Computed values

| formula | system | functional | remark | ΔEB(Ti 2p) relative to the same atom in the defect-free system [eV] |
|---|---|---|---|---|
| monoclinic HfO2(010) between TiN(001) electrodes with 3.7 more O per nm² | Ti atom (bonded to 1 O at 1.92 Å, 4 N at 1.94 to 2.13 Å and 1 F at 2.33 Å; bonded to the added F; in the electrode's outer plane) at F on N's site (in the electrode's outer plane) in a stack | r²SCAN ΔSCF | atoms' shifts narrowly missed their lab check; one small model of the interface | -0.19 |